With r2SCAN+rVV10, we obtain for a P6_3/mmc Ti2GaC(0001)/R-3m SmSI(0001) stack (remark: this method failed a lab check: work of separation) a work of separation of 0.90 J/m².